{"compound": "ReSSe", "space_group": "Cm", "method": "r2SCAN+D3(BJ)", "Re-site bond length averaged over the 6 nearest neighbours [Å]": 2.466}
{"compound": "W3S2Se2Te2", "space_group": "P3m1", "method": "r2SCAN+D3(BJ)", "me* [m_e]": 0.62}
{"compound": "Zn2HgSSe2", "space_group": "Cmc21", "method": "HSE06", "volume per atom [Å³ per atom]": 24.0}
{"compound": "Ni6InSb", "space_group": "P4/mmm", "method": "PET-OMat-S (machine-learned potential)", "bulk elastic modulus [GPa]": 168}
{"compound": "WZn6", "space_group": "Fm-3m", "method": "PET-OMAD-S (machine-learned potential)", "lowest Γ-point phonon frequency excluding acoustic modes (imaginary reported as negative) [cm-1]": 72.34}
{"compound": "TiMo3N4", "space_group": "P2/m", "system": "(001) plane strained biaxially by +4.5%", "method": "PBEsol", "density of states N(E) averaged over approximately EF ± 0.2 eV [states/eV per atom]": 0.489, "E_strain [meV/atom]": 75.91, "half-trace of the in-plane stress tensor (compression negative) [GPa]": 25.75}
{"compound": "PbH3BrClF", "space_group": "Pnma", "system": "under an applied pressure of 4 GPa", "method": "r2SCAN+D3(BJ)", "mass density [g/cm^3]": 5.205, "average nearest-neighbour interatomic distance [Å]": 1.914, "shortest H–neighbor distance in the first coordination shell [Å]": 1.727, "maximum first-shell H–neighbour separation r_max [Å]": 1.729, "ΔV/V0 [%]": -25.27}
{"compound": "ordered HgSe0.125Te0.875", "space_group": "R3m", "system": "in the unit cell of Cd8SeTe7", "method": "HSE06", "theoretical bandgap [eV]": 0.00}
{"compound": "Pb6S2SeTe3", "space_group": "C2/m", "system": "(001) plane strained biaxially by +0.75%", "method": "MN12-SX", "theoretical minimum direct energy gap [eV]": 1.352, "median ħω of optical transitions [eV]": 3.078}
{"compound": "Lu2Cu2SrPbS6", "space_group": "Amm2", "system": "uniaxially strained by -0.75% along [100]", "method": "r²SCAN", "me* [m_e]": 0.65}
{"compound": "Sc4CoCu2Ga", "space_group": "R-3m", "method": "OFR2", "remark": "doubtful: it includes the strain energy of another functional's geometry", "formation energy [eV/atom]": -0.39}
{"compound": "MoCoNi2Si5", "space_group": "Imm2", "system": "(100) plane strained biaxially by -1%", "method": "r²SCAN", "unit-cell edge length a [Å]": 3.820, "unit-cell parameter b [Å]": 3.751, "lattice parameter c [Å]": 16.51, "mass density [g/cm^3]": 5.794, "average nearest-neighbour interatomic distance [Å]": 2.305, "shortest Co–neighbor distance in the first coordination shell [Å]": 2.297}